* reactant complex of the gas-phase oxidative addition Ru(dmbd)(CO)2 + PH3 → RuH(dmbd)(PH2)(CO)2, singlet; dmbd: 2,3-dimethylbutadiene: ωB97M-V//ωB97X-D3(BJ) (remark: not checked against measurements) ΔH(298 K) relative to separated reactants -154.9 kJ/mol
* product complex of the gas-phase ligand exchange Nb(N(CH3)2)5 + Al(CH3)3 → Nb(N(CH3)2)4(CH3) + Al(N(CH3)2)(CH3)2, total electron spin 0: r2SCAN-D4//ωB97X-D3(BJ) (remark: not checked against measurements) ΔH(298 K) relative to separated reactants -70.6 kJ/mol
* product complex (PC) for the ligand exchange RhCl₃(g) + SiH₂I₂(g) → RhCl₂I(g) + SiH₂ClI(g), spin-zero state: PBE0-D3(BJ)//ωB97X-D3(BJ) (remark: not checked against measurements; a ground state's spin is unsure) ΔH(298 K) relative to separated reactants -168.4 kJ/mol
* post-reaction complex of the abstraction AlH(CH$_3$)$_2$ + O → AlH(CH$_2$)(CH$_3$) + OH in the gas phase, triplet electronic state: r2SCAN-D4//ωB97X-D3(BJ) (remark: not checked against measurements) ΔH(298 K) relative to separated reactants -267.0 kJ/mol
* gas-phase adduct of MoBr$_4$ with HCOOH preceding protonolysis to Mo(HCOO)Br$_3$ and HBr, triplet electronic state: ωB97M-V//ωB97X-D3(BJ) (remark: not checked against measurements) ΔH(298 K) relative to separated reactants -61.9 kJ/mol
* intermediate complex in the ligand exchange WBr₅ + Al(CH₃)₂Cl → WBr₄Cl + Al(CH₃)₂Br in the gas phase, doublet (S = 1/2), with the breaking bond not yet broken and the forming bond already formed: PW6B95-D3(BJ)//ωB97X-D3(BJ) (remark: not checked against measurements; strong spin-orbit coupling is left out) ΔH(298 K) relative to separated reactants -102.2 kJ/mol
* product complex of the gas-phase silylation MoH2(EtCp)2 + SiH4 → MoH2(EtCp)(SiH3) + EtCpH, singlet; EtCpH: 1-ethylcyclopentadiene: PBE0-D3(BJ)//ωB97X-D3(BJ) (remark: not checked against measurements) ΔH(298 K) relative to separated reactants -12.0 kJ/mol
* ligand-exchange intermediate for RhCl(CO)$_2$(g) + BBr$_3$(g) → RhBr(CO)$_2$(g) + BBr$_2$Cl(g), singlet state, old and new bonds both present: PW6B95-D3(BJ)//ωB97X-D3(BJ) (remark: not checked against measurements) ΔH(298 K) relative to separated reactants -116.5 kJ/mol